First-principles data

formula; symmetry; case; theory; result
CsKScInCl6; R3; -; r2SCAN meta-GGA; "highest zone-centre vibration of the computed cell 276.1 cm⁻¹; energy of mixing from Cs2ScInCl6 and K2ScInCl6 in the R-3 structure 6.142 meV/atom"
SrAl2B2O7; R32; -; r2SCAN meta-GGA; highest zone-centre vibration of the computed cell 1290 cm⁻¹
tetragonal Ge3 Mg1 O4; I4mm; -; r²SCAN+rVV10; highest zone-centre vibration of the computed cell 646.9 cm⁻¹
monoclinic Ca2 Cd1 Pd2; C2/m; -; PET-OMAD-S (machine-learned potential); highest zone-centre vibration of the computed cell 208.6 cm⁻¹
triclinic Br1 Cd1 Cl5 K1 Sb1; P1; -; r2SCAN meta-GGA; "highest zone-centre vibration of the computed cell 239.9 cm⁻¹; energy of mixing from KCdSbCl6 and KCdSbBr6 in the P312 structure 0.045 meV/atom"
SbGa3Se4TeS; Cm; -; PET-MAD-S 1.6 (machine-learned potential); highest zone-centre vibration of the computed cell 325.6 cm⁻¹
orthorhombic Ca2 S2 Se2 Sn1; Pbam; -; HSE06 hybrid DFT; "highest zone-centre vibration of the computed cell 305.7 cm⁻¹; energy of mixing from Ca2SnS4 and Ca2SnSe4 in the Pbam structure -25.70 meV/atom"
monoclinic S1 Te3 Ti1 W1; Cm; -; r²SCAN+rVV10; highest zone-centre vibration of the computed cell 361.4 cm⁻¹
rhombohedral Ni1 O1; R-3m; -0.75% uniaxial strain parallel to [11-20]; rigid-ion Morse (force field); "highest zone-centre vibration of the computed cell 725.6 cm⁻¹; energy relative to the unstrained cell 0.493 meV/atom; uniaxial stress, positive in tension -2.269 GPa"
orthorhombic Cd2 Hf1 O4; Cmmm; -; r2SCAN meta-GGA; highest zone-centre vibration of the computed cell 692.5 cm⁻¹
monoclinic Bi3 O2 S4 Y1; Cm; -; SevenNet-0 (machine-learned potential); highest zone-centre vibration of the computed cell 449.6 cm⁻¹
cubic H6 Rb2 Si1; Fm-3m; -; GGA-PBEsol; "highest zone-centre vibration of the computed cell 1746 cm⁻¹; Poisson's ratio (Hill average) 0.262; longitudinal speed of sound in a polycrystal 3.544 km/s; transverse speed of sound in a polycrystal 2.014 km/s; elastic Debye temperature 275.3 K"
Ca4MgTe5; Immm; -; HISS; highest zone-centre vibration of the computed cell 218.2 cm⁻¹
monoclinic Cu2 Li1 S2 Se2 V1; P2; -; HSE06 hybrid DFT; "highest zone-centre vibration of the computed cell 479.4 cm⁻¹; energy of mixing from LiCu2VSe4 and LiCu2VS4 in the P-42m structure -2.048 meV/atom"
rhombohedral Ga1 In1 La2 O6; R-3; -; r²SCAN+D3(BJ); highest zone-centre vibration of the computed cell 690.6 cm⁻¹
monoclinic Mg4 S2 Se1 Te1; Cm; -; GGA-PBEsol; highest zone-centre vibration of the computed cell 327.0 cm⁻¹
cubic Al4 Pt4 Ta1 V3; P-43m; -; HSE06 hybrid DFT; "highest zone-centre vibration of the computed cell 361.8 cm⁻¹; energy of mixing from TaPtAl and VPtAl in the F-43m structure 12.62 meV/atom"
monoclinic Al1 As2 Ga2 In1 P2; Cm; -; GGA-PBEsol; "highest zone-centre vibration of the computed cell 417.1 cm⁻¹; energy of mixing from In3AlP2As2 and Ga3AlP2As2 in the Cm structure 13.01 meV/atom"
CsRbCd2P2; P4mm; -; GGA-PBEsol; highest zone-centre vibration of the computed cell 247.1 cm⁻¹
tetragonal Ag1 Cu1 In1 Se4 Tl1; I-4; -; DFT-LDA; "highest zone-centre vibration of the computed cell 218.6 cm⁻¹; energy of mixing from AgCuIn2Se4 and AgCuTl2Se4 in the I-42m structure 0.379 meV/atom"
tetragonal Ca1 O2 Sr1; P4/mmm; -; r²SCAN+D4; "highest zone-centre vibration of the computed cell 389.2 cm⁻¹; energy of mixing from SrO and CaO in the Fm-3m structure 55.35 meV/atom"
L12 Pt3Cu; -; -; r2SCAN meta-GGA; highest zone-centre vibration of the computed cell 223.1 cm⁻¹
monoclinic Bi1 K4 Pb2 Sb3; Cm; -; r2SCAN meta-GGA; "highest zone-centre vibration of the computed cell 149.1 cm⁻¹; energy of mixing from K2PbSb2 and K2PbBi2 in the Ibam structure 0.522 meV/atom"
monoclinic Ba1 Cu4 O6 Pb1; C2/m; -; r2SCAN meta-GGA; highest zone-centre vibration of the computed cell 591.4 cm⁻¹